PET-MAD-S 1.6 (machine-learned potential) predicts that the (11-20) surface plane of rhombohedral PbSiC2 (R3m) (t_film = 6.8 Å) has a specific surface energy of 0.4 J/m².
MACE-MPA-0 (machine-learned potential) predicts that the (100) surface of HfZrO4 (Cmmm) (6.9 Å film) has a specific surface energy of 0.7 J/m².
r²SCAN gives the (11-20) surface plane of hexagonal ScBC (P6_3/mmc) (t_film = 8.7 Å) a specific surface energy of 2.2 J/m².
vdW-DF-cx predicts that the (010) surface plane of monoclinic MgZnO2 (C2/m) (t_film = 7.5 Å) (remark: doubtful: it includes the strain energy of another functional's geometry) has a specific surface energy of 2.4 J/m².
GGA-PBE predicts that the (11-20) surface plane of trigonal PtAs2 (P-3m1) (t_film = 7.2 Å) has a specific surface energy of 0.7 J/m².
r²SCAN gives the (100) surface of Cd4ZnS3Se2 (Imm2) (4.1 Å film) (remark: doubtful: it includes the strain energy of another functional's geometry) a specific surface energy of 0.3 J/m².
BLYP gives the (110) surface plane of monoclinic Mo2CoS4 (C2/m) (t_film = 9.2 Å) (remark: doubtful: it includes the strain energy of another functional's geometry) a specific surface energy of 0.4 J/m².
Experimentally, TiO2 (rutile, P42/mnm) has a mean surface energy of 2.2 J/m² (anhydrous surface). GGA-PBEsol predicts that the (001) surface plane of orthorhombic TiO2 (Pnma) (t_film = 13.5 Å) has a specific surface energy of 0.8 J/m².
MACE-MPA-0+D3(BJ) (machine-learned potential) predicts that the (110) surface of Cs2Pt3S2Se2 (Fmm2) (8.4 Å film) has a specific surface energy of 1.0 J/m².
WC gives the (100) surface of MoPt (Pmma) (11.2 Å film) (remark: doubtful: it includes the strain energy of another functional's geometry) a specific surface energy of 2.6 J/m².
r²SCAN gives the (100) surface plane of orthorhombic WMoGe2Si2 (Cmmm) (t_film = 9.3 Å) (remark: doubtful: it includes the strain energy of another functional's geometry) a specific surface energy of 2.0 J/m².
LDA predicts that the (100) surface plane of FeB-type HfSi (Pnma) (t_film = 13.7 Å) (remark: doubtful: it includes the strain energy of another functional's geometry) has a specific surface energy of 2.8 J/m².
LDA predicts that the (100) surface plane of tetragonal BaCoNiAs2 (I-4m2) (t_film = 7.9 Å) (remark: doubtful: it includes the strain energy of another functional's geometry) has a specific surface energy of 1.0 J/m².
LDA predicts that the (001) surface of V3Si4As2 (C222) (19.3 Å film) (remark: doubtful: it includes the strain energy of another functional's geometry) has a specific surface energy of 2.1 J/m².
r²SCAN predicts that the (10-10) surface plane of rhombohedral Hf2CO (R-3m) (t_film = 3.7 Å) (remark: doubtful: it includes the strain energy of another functional's geometry) has a specific surface energy of 2.5 J/m².
LDA predicts that the (100) surface plane of tetragonal KHF2 (t_film = 5.6 Å) (remark: doubtful: it includes the strain energy of another functional's geometry) has a specific surface energy of 0.3 J/m².